Formula  Space group  System  Theory  Remark  Electron effective mass [electron masses]
CsH2SbO4  P21  -  mBJ  -  1.03
MoW3S8  P-6m2  +0.75% biaxial strain in the (0001) plane  PBE+D3(BJ)  doubtful  0.67
alpha-Sr3P2O8  R-3m  +1% uniaxial strain along [11-20]  WC  -  0.43
Sc3YIn4N8  P3m1  -3% biaxial strain in the (11-20) plane, other dimensions held  DFT-r2SCAN  -  0.24
InB6N7  Fmm2  -  GFN1-xTB (tight binding)  -  0.80
HZO  Pc  -1.6% biaxial strain in the (001) plane  SCAN  doubtful  1.69
GeSi5N8  R-3m  at 12 GPa  GFN1-xTB (tight binding)  -  0.38
Pb3SnTi2O9  Pmm2  -  LDA+U  -  0.60